Calculated properties

formula & symmetry & functional & remark & calculated fundamental gap from G0W0 without electron–hole interaction [eV] \\
\hline
SnZnP$_{2}$ & P-4m2, tetragonal & G₀W₀@r2SCAN, before the exciton & - & 1.38 \\
15R-SiC & - & G₀W₀@r2SCAN, before the exciton & - & 3.20 \\
Sn$_{3}$TiO$_{8}$ & P2, monoclinic & G₀W₀@r2SCAN, before the exciton & - & 4.61 \\
Ta$_{16}$Ca$_{7}$TeO$_{48}$ & I4/mmm, tetragonal & G₀W₀@r2SCAN, before the exciton & - & 2.58 \\
BeO & Fm-3m, cubic & G₀W₀@r2SCAN, before the exciton & - & 11.72 \\
Sn$_{2}$(AsO$_{4}$)(PO$_{4}$)(OH)$_{2}$·2H$_{2}$O & P-1, triclinic & G₀W₀@r2SCAN, before the exciton & - & 6.53 \\
CsRbC2O4 & Pnma & G₀W₀@r2SCAN, before the exciton & - & 6.83 \\
Ga2Al2Ge9SiO26 & P-1 & G₀W₀@r2SCAN, before the exciton & - & 5.28 \\
Sr$_{7}$Na$_{2}$O$_{8}$ & P-3m1, trigonal & G₀W₀@r2SCAN, before the exciton & - & 5.71 \\
Zr5O6S4 & I4/mmm & G₀W₀@r2SCAN, before the exciton & - & 2.19 \\
Mo$_{3}$Zn$_{2}$O$_{8}$ & P6$_{3}$mc, hexagonal & G₀W₀@r2SCAN, before the exciton & - & 2.93 \\
Sn$_{5}$Hf$_{3}$O$_{16}$ & C2, monoclinic & G₀W₀@r2SCAN, before the exciton & - & 5.11 \\
H2SiCO & Pnma & G₀W₀@r2SCAN, before the exciton & - & 7.47 \\
NbKO$_{2}$ & P-6m2, hexagonal & G₀W₀@r2SCAN, before the exciton & - & 1.88 \\
Al$_{2}$Ge$_{5}$O$_{13}$ & P-1, triclinic & G₀W₀@r2SCAN, before the exciton & - & 5.04 \\
Hg3CdSn4(BO3)8 & R-3 & G₀W₀@r2SCAN, before the exciton & - & 4.47 \\
ReRbO$_{4}$ & I4$_{1}$/a, tetragonal & G₀W₀@r2SCAN, before the exciton & - & 7.55 \\
CrSn$_{2}$O$_{12}$P$_{2}$ & P-1, triclinic & G₀W₀@r2SCAN, before the exciton & - & 5.06 \\
RhLu$_{3}$S$_{6}$ & Fdd2, orthorhombic & G₀W₀@r2SCAN, before the exciton & - & 2.59 \\
W$_{2}$KO$_{4}$F$_{5}$ & P2/c, monoclinic & G₀W₀@r2SCAN, before the exciton & - & 5.55 \\
InOCl & Pmmn, orthorhombic & G₀W₀@r2SCAN, before the exciton & - & 4.34 \\
Hf7TiO16 & P-1 & G₀W₀@r2SCAN, before the exciton & - & 4.95 \\
SnHf$_{2}$O$_{5}$ & C2/c, monoclinic & G₀W₀@r2SCAN, before the exciton & - & 3.97 \\
La2TeO6 & P321 & G₀W₀@r2SCAN, before the exciton & - & 5.55 \\
Al$_{8}$AgY$_{23}$O$_{48}$ & Pm, monoclinic & G₀W₀@r2SCAN, before the exciton & - & 3.59 \\
rock-salt ZnS & Fm-3m & G₀W₀@r2SCAN, before the exciton & - & 0.88 \\
AlBi2O12Sr4Y & P-1 & G₀W₀@r2SCAN, before the exciton & - & 3.52 \\
Ba3In8Al6Si6O35F2 & C2 & G₀W₀@r2SCAN, before the exciton & - & 4.30 \\
double perovskite TaAlSr$_{2}$O$_{6}$ & - & G₀W₀@r2SCAN, before the exciton & - & 5.98 \\
CaSiO$_{3}$ & I4/mcm, tetragonal & G₀W₀@r2SCAN, before the exciton & - & 7.25 \\
NdLi$_{3}$As$_{2}$ & P-3m1, trigonal & G₀W₀@r2SCAN, before the exciton & 4f levels left out & 0.88 \\
IrSc$_{3}$S$_{6}$ & Fdd2, orthorhombic & G₀W₀@r2SCAN, before the exciton & - & 2.48 \\